niobium iron antimonide half-Heusler / PBEsol / V/N: 17.0 Å^3/atom
Hf1 S1 Se1 in P3m1, +1.5% uniaxial deformation along [1-100], cell otherwise fixed / HSE06@PBE / calculated minimum direct band gap: 2.457 eV